Simulation summary

We ran optB88-vdW//r2SCAN+rVV10 on the reaction HfCl4 → HfCl3* + Cl* at a full inhibitor layer of aniline (bound by aniline → C6H6N* + H*; 1.4 per nm²) on amorphous SiO2 after drying, with exposed, strained Si and a free OH coverage of 1.4 per nm² (slab cell with a surface area of 1.45 nm²) (remark: not checked against measurements; one patch of a glass that a learned potential made; the slab has a lower form) and found that its reaction energy (from the separated reactants to the adsorbed products) is -0.67 eV.

We ran rev-vdW-DF2 on the bond scission of adsorbed RuH(PF2)2(PF3) that gives Ru(PF2)2(PF3)* and H* on ruthenium (0001) (remark: this method puts whole depositions too far uphill; a ligand is bound by another atom than usual) and found that its reaction energy (each species adsorbed separately) is -0.20 eV.

We ran optB88-vdW//r2SCAN+rVV10 on the reaction [CHO2]* + Ru(tmm)(CO)3 → [CHO2]Ru(tmm)(CO)2* + CO (Ru(tmm)(CO)3 = tricarbonyl(trimethylenemethane)ruthenium) at a full inhibitor layer of HCOOH (bound by HCOOH → CHO2* + ½ H2; 5.6 per nm²) on bare TiN(100) (1.78 nm² cell) (remark: not checked against measurements) and found that its reaction energy (from the separated reactants to the adsorbed products) is 1.28 eV and its reaction energy (from the separated reactants to the separated products) is 1.29 eV.

We ran optB88-vdW//rev-vdW-DF2 on the bond scission of adsorbed OOH that gives O2* and H* on copper (111) (remark: not checked against measurements) and found that its reaction energy (each species adsorbed separately) is 0.51 eV.